First-principles data

CaO6Sr5 (C2/m, No. 12), temperature: 300 K by r2SCAN -> median phonon MFP for thermal transport 59 nm, v_median of heat-carrying phonons 3.3 km/s, median relaxation time of heat-carrying phonons 16 ps
GeO4Si (P3_121, No. 152), temperature: 600 K by r2SCAN -> median phonon MFP for thermal transport 18 nm, v_median of heat-carrying phonons 3.3 km/s, median relaxation time of heat-carrying phonons 5.2 ps